Computed values

compound & system & method & remark & result \\
\hline
clean (101̄0)-oriented AlN surface & surface N atom (bonded to 3 Al, and to Mo of the adsorbate; 0.1 Å above the adsorbate-free surface's top heavy atom) beside intact adsorbed MoO2Cl2, adsorbed at an areal density of 1.08/nm² & HSE06 ΔSCF on r²SCAN+rVV10 geometries & its lab check passed, but had no case like this; partly dissociated, with a bond stretched by over 18%; at best metastable, as a reacted form is lower & N 1s core ionization energy (relative to the vacuum level of the surface with no adsorbate, calibrated using one experimental peak) 402.35 eV; N 1s BE shift from the substrate signal 1.23 eV \\
amorphous InGaZnO₄ bearing 6.9 OH groups per square nanometer & N atom (bonded to 2 C and Ta; one of 2 alike) of intact adsorbed Ta(NMe2)5, adsorbed at an areal density of 0.86/nm² & HSE06 ΔSCF on r²SCAN+rVV10 geometries & its lab check passed, but had no case like this; one small patch, and a learned potential made the glass; the surface is metastable, as it has a lower form; at best metastable, as a reacted form is lower & N 1s core ionization energy (relative to the vacuum level of the surface with no adsorbate, calibrated using one experimental peak) 402.19 eV \\
amorphous Si₃N₄ bearing 4.3 NH₂ groups and 4.3 NH groups per square nanometer & N atom (bonded to 2 C and Zr; one of 3 alike) of intact adsorbed Zr(NMe2)4, adsorbed at an areal density of 0.86/nm² & HSE06 ΔSCF on r²SCAN+rVV10 geometries & its lab check passed, but had no case like this; one small patch, and a learned potential made the glass; the surface is metastable, as it has a lower form; partly dissociated, with a bond stretched by over 18%; a bond of the surface opens & N 1s core ionization energy (relative to the vacuum level of the surface with no adsorbate, calibrated using one experimental peak) 402.24 eV; N 1s BE shift from the substrate signal 1.17 eV \\
clean (101̄0)-oriented GaN surface & surface N atom (bonded to H and 3 Ga; level with the adsorbate-free surface's top heavy atom) beside reacted HF (split into F (on Ga) and H (on N)), adsorbed at an areal density of 1.01/nm² & r²SCAN ΔSCF on r²SCAN+rVV10 geometries & its lab check passed, but had no case like this; other products may be lower & N 1s core ionization energy (relative to the vacuum level of the surface with no adsorbate, calibrated using one experimental peak) 402.71 eV; N 1s BE shift from the substrate signal 0.92 eV; initial-state contribution to the substrate-referenced nitrogen 1s binding-energy shift 0.13 eV; final-state (screening) contribution to the N 1s binding energy shift from the substrate line 0.79 eV \\
pristine Ir(111) & N atom (bonded to 2 C and Zr, and to Ir of the surface; one of 3 alike) of intact adsorbed ZrCp(NMe2)3, adsorbed at an areal density of 0.98/nm² & RPBE ΔSCF on r²SCAN+rVV10 geometries & its lab check passed, but had no case like this; at best metastable, as a reacted form is lower & N 1s XPS peak position on a Fermi-referenced binding-energy scale calibrated with one measured line 398.84 eV \\
bare TiN(100) & surface N atom (bonded to 5 Ti, and to Hf of the adsorbate; 0.1 Å above the adsorbate-free surface's top heavy atom) beside the adsorbed product of the step HfCl4 → HfCl3* + Cl*, coverage 0.86 per nm² & RPBE ΔSCF on r²SCAN+rVV10 geometries & its lab check passed, but had no case like this; the program warned about the relaxation's electronic state; the product may have lower forms & N 1s XPS peak position on a Fermi-referenced binding-energy scale calibrated with one measured line 397.68 eV; N 1s BE shift from the substrate signal 0.46 eV \\
hydroxylated monoclinic HfO2(001), with 7.6 bridging OH per nm² & N atom (in C8H25HfN4; bonded to 2 C and Hf; one of 2 alike) of reacted Hf(NMe2)4 (turned into C8H25HfN4 (with H from the slab, on Hf and O)), coverage 0.95 per nm² & r²SCAN ΔSCF on r²SCAN+rVV10 geometries & its lab check passed, but had no case like this; other products may be lower & N 1s core ionization energy (relative to the vacuum level of the surface with no adsorbate, calibrated using one experimental peak) 402.80 eV \\
pristine Ru(0001) & N atom (in H3N2; bonded to H and N, and to 2 Ru of the surface) of the adsorbed product of the step N2H4 → NHNH2* + H* (N2H4 dissociates at a bond to H), adsorbed at an areal density of 0.99/nm² & RPBE ΔSCF on r²SCAN+rVV10 geometries & the product may have lower forms & N 1s XPS peak position on a Fermi-referenced binding-energy scale calibrated with one measured line 399.27 eV \\
bare NiSi(010), in the setting Pnma, whose b is the shortest axis & N atom (in C6H18N3Si; bonded to 2 C and Si, and to Si of the surface) of reacted SiH(NMe2)3 (split into C6H18N3Si (on Si) and H (on Ni)), coverage 0.89 per nm² & r²SCAN ΔSCF on r²SCAN+rVV10 geometries & its lab check passed, but had no case like this; the thin slab distorts; the surface is metastable, as it has a lower form; other products may be lower & N 1s XPS peak position on a Fermi-referenced binding-energy scale calibrated with one measured line 400.19 eV \\
pristine W(110) & N atom (in C6H6N; bonded to H and C, and to 2 W of the surface) of the adsorbed product of the step aniline → NHPh* + H* (aniline dissociates at a bond to H), adsorbed at an areal density of 0.88/nm² & r²SCAN ΔSCF on r²SCAN+rVV10 geometries & its lab check passed, but had no case like this; the product may have lower forms & N 1s XPS peak position on a Fermi-referenced binding-energy scale calibrated with one measured line 398.51 eV \\
amorphous SiO₂ bearing 4.1 OH groups per square nanometer & N atom (in C2H8N, which has no bond to the surface; bonded to 2 H and 2 C; donating 2 H bonds to O) of reacted HNMe2 (turned into C2H8N (with H from the slab, with no bond to the surface)), adsorbed at an areal density of 0.69/nm² & r²SCAN ΔSCF on r²SCAN+rVV10 geometries & its lab check passed, but had no case like this; one small patch, and a learned potential made the glass; the surface is metastable, as it has a lower form; other products may be lower & N 1s core ionization energy (relative to the vacuum level of the surface with no adsorbate, calibrated using one experimental peak) 406.92 eV \\
gaseous tris(dimethylamido)antimony (Sb(NMe2)3) & N atom (bonded to 2 C and Sb; one of 3 alike), molecule in isolation & RPBE ΔSCF on r²SCAN+rVV10 geometries & its lab check passed, but lacked some of these elements & N 1s photoelectron peak position on a vacuum-referenced binding-energy scale calibrated with one experimental line 403.24 eV; ΔEB(N 1s) relative to N bound to 3 H in NH₃(g) -2.28 eV \\
Mo(110), with half a layer of O in threefold hollows (2×1) & N atom (in H3N2; bonded to 2 H and N, and to Mo of the surface) of the adsorbed product of the step N2H4 → NHNH2* + H* (N2H4 dissociates at a bond to H), coverage 0.89 per nm² & r²SCAN ΔSCF on r²SCAN+rVV10 geometries & the product may have lower forms & N 1s XPS peak position on a Fermi-referenced binding-energy scale calibrated with one measured line 400.62 eV \\
bare C54-TiSi2(001) & N atom (in C8H24N4Ta; bonded to 2 C and Ta, and to Ti of the surface; one of 2 alike) of reacted Ta(NMe2)5 (split into C8H24N4Ta (on Si and Ti) and C2H6N (on Ti)), coverage 0.64 per nm² & RPBE ΔSCF on r²SCAN+rVV10 geometries & its lab check passed, but had no case like this; the thin slab distorts; the surface is metastable, as it has a lower form; other products may be lower & N 1s XPS peak position on a Fermi-referenced binding-energy scale calibrated with one measured line 398.26 eV \\
bare Rh(111) & N atom (in C6H18N3Sn; bonded to 2 C and Sn, and to Rh of the surface; one of 2 alike) of reacted Sn(NMe2)4 (split into C6H18N3Sn (on Rh) and C2H6N (on Rh)), coverage 1.01 per nm² & RPBE ΔSCF on r²SCAN+rVV10 geometries & its lab check passed, but had no case like this; other products may be lower & N 1s XPS peak position on a Fermi-referenced binding-energy scale calibrated with one measured line 398.36 eV \\
bare RuAl(110) & N atom (bonded to 2 N, and to Ru of the surface) of intact adsorbed benzotriazole, coverage 1.00 per nm² & PBEsol ΔSCF on r²SCAN+rVV10 geometries & its lab check passed, but had no case like this & N 1s XPS peak position on a Fermi-referenced binding-energy scale calibrated with one measured line 399.77 eV \\
pristine Cu(111) & N atom (bonded to C and N, and to Cu of the surface) of intact adsorbed 1,2,4-triazole, adsorbed at an areal density of 1.14/nm² & RPBE ΔSCF on r²SCAN+rVV10 geometries & its lab check passed, but had no case like this & N 1s XPS peak position on a Fermi-referenced binding-energy scale calibrated with one measured line 400.20 eV \\
hydroxylated monoclinic ZrO₂(1̄11) surface (4.5 bridging OH/nm²) & N atom (in C6H17N2OZr; bonded to 2 C and Zr) of the adsorbed product of the step O-Zr(NEtMe)3* + H2O → O-Zr(NEtMe)2(OH)* + HNEtMe (earlier: Zr(NEtMe)4 binds at O-H and loses NEtMe as HNEtMe), adsorbed at an areal density of 0.75/nm² & PBEsol ΔSCF on r²SCAN+rVV10 geometries & its lab check passed, but had no case like this; the product may have lower forms & N 1s core ionization energy (relative to the vacuum level of the surface with no adsorbate, calibrated using one experimental peak) 402.54 eV \\
SiO₂/Si(001) & added N atom (bonded to 2 H at 1.01 Å and 1 Si at 1.71 Å; 2.7 Å into the amorphous SiO2 from the interface) at a Si dangling bond (backed by three O) with added NH2 (charge 0; 2.7 Å into the amorphous SiO2 from the interface) in a stack & HSE06 ΔSCF & atoms' shifts narrowly missed their lab check; one small model of the interface & N 1s binding energy relative to the Si valence band maximum, calibrated to one experimental peak 398.61 eV \\
gaseous aminotrimethylsilane (SiMe3(NH2)) & N atom (bonded to 2 H and Si), molecule in isolation & PBEsol ΔSCF on r²SCAN+rVV10 geometries & - & N 1s photoelectron peak position on a vacuum-referenced binding-energy scale calibrated with one experimental line 404.11 eV; ΔEB(N 1s) relative to N bound to 3 H in NH₃(g) -1.41 eV \\
gaseous bis(1-dimethylamino-2-propoxo)nickel (Ni(dmap)2) & N atom (bonded to 3 C and Ni; one of 2 alike), molecule in isolation & PBEsol ΔSCF on r²SCAN+rVV10 geometries & its lab check passed, but lacked some of these elements & N 1s photoelectron peak position on a vacuum-referenced binding-energy scale calibrated with one experimental line 405.65 eV; ΔEB(N 1s) relative to N bound to 3 H in NH₃(g) 0.13 eV \\
amorphous HfO₂ capacitor with TiN(001) electrodes and 5.2 excess O atoms per nm² & N atom (bonded to 5 Ti at 2.06 to 2.10 Å; 3.0 Å from the defect's centre; 4.3 Å into the electrode from the electrode's outer plane) at an N vacancy (4.3 Å into the electrode from the electrode's outer plane) in a stack & PBEsol ΔSCF on r²SCAN geometries & atoms' shifts narrowly missed their lab check; one small model of the interface; the stack has a lower, rebuilt form; includes a wider rearrangement of the stack & Fermi-level-referenced N 1s binding energy (calibrated with one measured line) 396.88 eV; N 1s core-electron binding energy (CEBE) minus its mean inside the electrode without the defect -0.62 eV; initial-state N 1s CLS vs. the mean electrode-interior line without the defect -0.52 eV; total minus initial-state N 1s core-level shift, both measured from the mean line inside the electrode in the defect-free model -0.10 eV \\
Cl-covered Si(100)-p(2×1) with all dimers doubly occupied (one Cl per dimer Si) & N atom (bonded to H and 2 C) of intact adsorbed imidazole, adsorbed at an areal density of 0.85/nm² & PBEsol ΔSCF on r²SCAN+rVV10 geometries & a bond of the surface opens; less sure, as electrons probably drifted into a level that the hole pulls down & N 1s core ionization energy (relative to the vacuum level of the surface with no adsorbate, calibrated using one experimental peak) 407.33 eV \\
gaseous pyridine & N atom (bonded to 2 C), molecule in isolation & HSE06 ΔSCF on r²SCAN+rVV10 geometries & - & N 1s photoelectron peak position on a vacuum-referenced binding-energy scale calibrated with one experimental line 404.61 eV; ΔEB(N 1s) relative to N bound to 3 H in NH₃(g) -0.91 eV \\